{"formula": "NO on an amorphous SiO2 surface with an Si-CH3 density of 4.1 nm⁻²", "case": "non-dissociative adsorption, θ = 0.69 nm⁻²", "xc": "HSE06-D3//r2SCAN+rVV10", "remark": "not checked against measurements; one small patch, and a learned potential made the glass; at best metastable, as a reacted form is lower in r2SCAN+rVV10", "E_slab+ads − E_slab − E_ads,free [eV]": -0.21}